{"formula": "orthorhombic K2NaS2SbSe2", "sg": "Fmm2, orthorhombic", "xc": "r²SCAN", "optical dielectric constant calculated with r2SCAN": 4.34}
{"formula": "BeAlBS4", "sg": "I-4", "xc": "r²SCAN", "optical dielectric constant calculated with r2SCAN": 5.38}